Computed values

## MnCN2(11-20) in R-3m, #166, top layer MnCN2, then MnCN2
r2SCAN meta-GGA results
outward shift δz of outer N atoms with respect to mid-slab: -0.03 Å
outward shift δz of outer Mn atoms with respect to mid-slab: -0.19 Å
outward shift δz of outer C atoms with respect to mid-slab: -0.01 Å

## ZnMnSi2O6(1 0 0) in C2/c, #15, top layer O, then O, Si, half a plane of O and ZnMn, from the bulk band edges
r2SCAN+U results
conduction band minimum below the vacuum level: 4.3 eV

## baddeleyite-type HfO2, sulfur on the oxygen site paired with carbon on the oxygen site
HSE06 hybrid DFT results
remark: C_O–S_O(+6) may not be converged; a level of C_O–S_O may be missing
metastable transition level (6+/7+) above E_v: 0.07 eV
metastable transition level (6+/7+) below E_c: 5.62 eV
metastable transition level (5+/6+) above E_v: 2.90 eV
metastable transition level (5+/6+) below E_c: 2.79 eV

## rock-salt CaTe(1 1 0) in Fm-3m, #225, top layer CaTe, then CaTe, from the bulk band edges
r2SCAN+rVV10 results
IP: 4.8 eV

## beta-CdP2 in P43212, C on P's site, site 8b at 0.02 0.02 0.63
HSE06 hybrid DFT results
donor level (0/+) above E_v: 0.51 eV
donor ionization energy (0/+): 1.63 eV
acceptor ionization energy (-/0): 0.58 eV
acceptor level (-/0) below E_c: 1.56 eV

## Mn3Fe2Si3(0001) in P6_3/mcm, #193, top layer half a plane of Fe, then Mn3Si3
r2SCAN meta-GGA results
m_loc of the uppermost Fe sites: 2.40 μ_B
m_loc of the uppermost Mn sites: 3.33 μ_B

## C15 PuNi2(1 0 0), top layer 2 Ni, then Pu and, on the other side, top layer Pu, then 2 Ni
r2SCAN meta-GGA results
surface energy averaged over both terminations: 1.85 J/m²
mean direction-averaged surface stress (tensile positive): 2.0 N/m

## AgVP2O7(1 0 -1) in P2_1/c, #14, top layer O (out of PO), then O, P (out of PO), O, O, P, 3 O, AgV, AgV, 3 O, P, O, O and PO
r2SCAN+U results
energy of occupied surface states above the valence band maximum: 0.22 eV
average surface stress (f_xx + f_yy)/2 (positive in tension): 0.3 N/m

## zinc-blende BN, Fe_i migration, +2 charge state
r2SCAN meta-GGA results
remark: At the highest saddle the closed shell isn't the lowest electronic state
migration barrier in all three dimensions: 3.58 eV

## YVO4(1 1 2) in Cmcm, #63, top layer O, then O, from the bulk band edges
r2SCAN meta-GGA results
IP: 7.9 eV

## Cu2Cr3TaS8(10-11) in R-3m, #166, top layer half a plane of Cr, then Cu
r2SCAN meta-GGA results
surface energy: 0.8 J/m²

## CrGeSbO6(1 0 0) in P4_2nm, #102, top layer 3 O, then CrGeSb
r2SCAN+U results
m_loc of the uppermost Cr sites: 2.34 μ_B

## ziesite (Cu2V2O7), (0 1 1) surface, top layer O, then O and 3 O, from the bulk band edges
r2SCAN meta-GGA results
IP: 7.8 eV

## MgCdGe2As4 in I-4, Ge vacancy, site 2d at 0 0.5 0.75, in the growth that favours it most
r2SCAN+rVV10 with HSE06 band edges results
remark: further charges may be stable
charge-state +2 formation energy (E_F at the VB maximum): 1.74 eV
charge-state +1 formation energy (E_F at the VB maximum): 2.02 eV
charge-state 0 formation energy (E_F at the VB maximum): 1.82 eV
charge-state -1 formation energy (E_F at the VB maximum): 2.99 eV
charge-state -2 formation energy (E_F at the VB maximum): 3.95 eV
charge-state -3 formation energy (E_F at the VB maximum): 5.29 eV

## In3S4(1 1 1) in Fd-3m, #227, top layer half a plane of In, then In and 3 S
r2SCAN meta-GGA results
surface energy: 0.0 J/m²

## orthorhombic ZnSb in Pbca, #61, zinc vacancy
r2SCAN with HSE06 band edges results
remark: further charges may be stable
acceptor ionization energy (-/0): 0.00 eV
acceptor level (-/0) below E_c: 0.62 eV
double acceptor level (2-/-) above E_v: 0.02 eV
double acceptor level (2-/-) below E_c: 0.60 eV

## SnVO2(10-11) in R-3m, #166, top layer Sn, then O and, on the other side, top layer O, then V
r2SCAN meta-GGA results
surface energy averaged over both terminations: 0.81 J/m²
mean direction-averaged surface stress (tensile positive): 1.4 N/m

## Ba5Mo2O10 in Cc, #9
r2SCAN+U results
E above hull: 30 meV/atom
volumetric mass density: 6.04 g/cm³

## 57R-SiC in R3m, (01-12) surface, ending in SiC (out of Si3C3) over SiC (out of Si4C4), half a plane of Si4C4, Si4C4, Si3C3 (out of Si4C4) and Si3C3, from the bulk band edges
HSE06 hybrid DFT results
conduction band minimum below the vacuum level: 3.8 eV
expt.: SiC (6H, P63mc): electron affinity 3.7 eV (300 K)

## thortveitite-type Sc2Si2O7, nitrogen on the oxygen site, 4i site at (0.39, 0, 0.72)
HSE06 hybrid DFT results
remark: further charges may be stable
triple donor level (2+/3+) above E_v: 1.20 eV
triple donor level (2+/3+) below E_c: 5.19 eV
double donor level (+/2+) above E_v: 1.46 eV
double donor level (+/2+) below E_c: 4.93 eV
donor level (0/+) above E_v: 1.74 eV
donor ionization energy (0/+): 4.65 eV

## Mg2ZnN2 in I4/mmm, #139, aluminum on the zinc site
r2SCAN with HSE06 band edges results
unpaired electron number in the q = +1 state: 0.00
unpaired electron number in the q = 0 state: 1

## Si, hydrogen interstitial paired with gallium on a lattice site
r2SCAN meta-GGA results
E_bind (positive = bound) for (Ga_Si–H_i)⁰ from Ga_Si⁻ + H_i⁺: 0.97 eV

## quartz-type BAsO4 in P3_121, #152, carbon on the oxygen site, 6c site (0.13, 0.72, 0.29)
r2SCAN with HSE06 band edges results
remark: further charges may be stable
unpaired electron number in the q = +4 state: 0.00
unpaired electron number in the q = +2 state: 0.00
unpaired electron number in the q = 0 state: 0.00
unpaired electron number in the q = -1 state: 1
unpaired electron number in the q = -2 state: 0.00

## t-AlF3, silicon on the aluminum site, 2c site (0.25, 0.25, 0.09)
HSE06 hybrid DFT results
transition level (-/+) above E_v: 7.89 eV
transition level (-/+) below E_c: 2.13 eV

## ordered BeTe0.6Se0.4 in I-4m2, #119, hydrogen interstitial
r2SCAN with HSE06 band edges results
transition level (-/+) above E_v: 0.87 eV
transition level (-/+) below E_c: 1.78 eV

## AlPS4 in P-42c, #112, fluorine on the sulfur site
r2SCAN+rVV10 with HSE06 band edges results
0–0 transition energy for hole capture starting from charge state -1: 1.95 eV
relaxation energy E_rel (hole capture, initial charge -1): 0.91 eV
average phonon energy for hole capture in charge state -1: 32 meV
Huang–Rhys factor (lower bound) for hole capture in the -1 charge state: 28.8
classical activation barrier to radiationless hole capture at a centre of charge -1: 0.30 eV
luminescence peak if a centre of charge -1 captures a hole radiatively: 1.04 eV

## K3PaSn2S6 in C2/m, Sn on K's site, site 4g at 0 0.32 0, in the growth that favours it most
r2SCAN+rVV10 with HSE06 band edges results
remark: further charges may be stable
formation energy with the Fermi level at midgap: 0.51 eV

## ZnTe in P6_3mc, #186, aluminum on the zinc site, 2b position, (x, y, z) = (1/3, 2/3, 0.75), growth chemical potentials giving the defect its lowest E_form
r2SCAN+rVV10 with HSE06 band edges results
formation energy with the Fermi level at midgap: 0.33 eV

## Cu2O in Pn-3m, Cl on O's site next to a vacancy of O
r2SCAN meta-GGA results
remark: the host may rearrange around Cl_O(-1)
E_bind (positive = bound) for (Cl_O–V_O)⁻ from Cl_O⁻ + V_O⁰: 0.21 eV

## thortveitite-type In2Si2O7, neutral indium vacancy, In-rich limit
r2SCAN meta-GGA results
unrelaxed E_form: 11.58 eV
change in total magnetic moment: 3 μ_B

## Zr5Ga2C3 in R-3m, #166, neutral gallium vacancy, Ga-rich limit
r2SCAN meta-GGA results
defect formation energy: 2.4 eV

## V5SiC2 in I4/mcm, #140, dilute Ba solute
r2SCAN meta-GGA results
remark: it replaces V; with a chemical potential of -0.33 eV for the replaced atom
solution energy relative to the elemental solute: 8.65 eV